Calculated properties

We ran r²SCAN on HfTi3P (Pnma) and found that its magnetic moment per atom is 0.0 μ_B/atom. When KCuHgF6 (P312) is calculated with r²SCAN, the magnetic moment per atom is 0.2 μ_B/atom. When Rh4MnSc3 (#123) is calculated with r²SCAN, the magnetic moment per atom is 0.6 μ_B/atom. When Sc2Mn17C2 (C2/m) is calculated with r²SCAN, the magnetic moment per atom is 0.5 μ_B/atom. We ran r²SCAN+rVV10 on Rb9O2 (P21/m) and found that its magnetic moment per atom is 0.0 μ_B/atom. We ran r²SCAN on Rh7Ga5Ba20O44 (#6) and found that its magnetic moment per atom is 0.2 μ_B/atom. When In4Pd10Mn5Sb (#166) is calculated with r²SCAN, the magnetic moment per atom is 1.1 μ_B/atom. We ran r²SCAN on PuNiLaS4 (#11) and found that its magnetic moment per atom is 0.5 μ_B/atom.